Computed values

compound; space group; method; result
FePb₂LiO₄; C2; r²SCAN+U; "largest local moment 3.74 μB; saturation magnetic polarisation Js 0.00 T; FM stabilisation energy against the most favourable competing order -7 meV per magnetic atom"
FeMnF₆; P2₁/c; r²SCAN+U; ΔEf -2.70 eV atom⁻¹